Calculated properties

| Crystal | Space group | Case | Theory | 300 K electron mobility averaged over x, y and z [cm²/(V s)] | Mean mobility of electrons parallel to the strained plane at T = 300 K [cm²/(V s)] | μe at 300 K (⊥ strained plane) [cm²/(V s)] | one-third of the trace of the hole mobility tensor at 300 K [cm²/(V s)] | Average hole drift mobility in the plane of strain at 300 K [cm²/(V s)] | Hole drift mobility perpendicular to the plane of strain (T = 300 K) [cm²/(V s)] |
|---|---|---|---|---|---|---|---|---|---|
| ordered Cd₀.₅Zn₀.₅S | No. 115 | biaxially strained by -2.4% in the (001) plane | PBEsol on HSE06 bands + SOC | 409.6 | 406.1 | 416.6 | 51.05 | 51.70 | 49.75 |